We ran DFT-PBEsol on the (100) surface of Ag3Cu4 in I4/mmm (5.7 Å film) and found that its density of states within about 0.2 eV of the Fermi level is 0.324 states/eV per atom. We ran DFT-PBEsol on a (10-10) film of SnCo3Ta2 (≈13-Å-thick layer with the outermost Co substituted by Ir, indices in the ordered crystal's lattice basis) and found that its density of states within about 0.2 eV of the Fermi level is 1.211 states/eV per atom. We ran HSEsol on In4AuPdSr2 (010) in Amm2, No. 38 (11.4-Å-thick slab) (remark: doubtful) and found that its density of states within about 0.2 eV of the Fermi level is 0.434 states/eV per atom. We ran SOGGA on Sn2MgNa6 (001) in C2/m, No. 12 (9.2-Å-thick slab) and found that its density of states within about 0.2 eV of the Fermi level is 0.135 states/eV per atom. We ran HSEsol on Rh3Zr3Hf2 (100) in Immm, No. 71 (6.8-Å-thick slab) and found that its density of states within about 0.2 eV of the Fermi level is 0.724 states/eV per atom. When Co4IrRu2 (11-20) in R3m, No. 160 (3.9-Å-thick slab) is calculated with DFT-PBEsol, the density of states within about 0.2 eV of the Fermi level is 1.682 states/eV per atom, the spin polarisation near the Fermi level is -30.84 % and the largest spin moment on one atom is 1.811 μB. We ran rev-vdW-DF2 on Sc2SbSe in P-6m2, No. 187 and found that its density of states within about 0.2 eV of the Fermi level is 0.487 states/eV per atom and its mean Fermi velocity is 3.974 10⁵ m/s. When the (11-20) surface of Pt2PdGe4 in R-3m (6.0 Å film) is calculated with r²SCAN+SOC, the density of states within about 0.2 eV of the Fermi level is 0.456 states/eV per atom. When PbZr2C (11-20) in P63/mmc, No. 194 (8.4-Å-thick slab) is calculated with r²SCAN+SOC, the density of states within about 0.2 eV of the Fermi level is 0.501 states/eV per atom. We ran optPBE-vdW on Cu5Au4Ni (110) in P4/mmm, No. 123 (8.2-Å-thick slab) (remark: doubtful) and found that its density of states within about 0.2 eV of the Fermi level is 0.408 states/eV per atom. When Pt6CaB2 (10-11) in P6/mmm, No. 191 (3.6-Å-thick slab) is calculated with DFT-PBEsol, the density of states within about 0.2 eV of the Fermi level is 0.500 states/eV per atom. When a sheet of Sn2VSe6 in P-31m, No. 162 (layer number N = 1) is calculated with r²SCAN+D3(BJ) (remark: doubtful: the cells may differ in a second way, such as a distortion that only some of them made, so their differences needn't come from the stated change), the density of states within about 0.2 eV of the Fermi level is 0.337 states/eV per atom. We ran DFT-PBEsol on a (10-10) film of Al3CoNb2 (≈13-Å-thick layer with the outermost Al substituted by Ti, indices in the ordered crystal's lattice basis) and found that its density of states within about 0.2 eV of the Fermi level is 0.555 states/eV per atom. When Ir3Pt in P4/mmm is calculated with DFT-r2SCAN, the density of states within about 0.2 eV of the Fermi level is 0.998 states/eV per atom and the mean Fermi velocity is 5.213 10⁵ m/s. When YMg5Ca2 (100) in I4/mmm, No. 139 (13.3-Å-thick slab) is calculated with DFT (LDA) (remark: doubtful), the density of states within about 0.2 eV of the Fermi level is 0.708 states/eV per atom. When AlMn4C2As (11-20) in P-6m2, No. 187 (7.3-Å-thick slab) is calculated with DFT-r2SCAN, the density of states within about 0.2 eV of the Fermi level is 0.478 states/eV per atom, the spin polarisation near the Fermi level is -1.33 % and the largest spin moment on one atom is 2.925 μB.